First-principles data

Task: estimate the r²SCAN+rVV10 result for ordered Hf2Te2.5S0.5 (#12).
Answer: calculated energy gap including spin-orbit interaction 0.00 eV

Task: estimate the r²SCAN result for ZnSc3C4 (#71).
Answer: ⟨ε2^inter⟩ (800–2500 nm) 24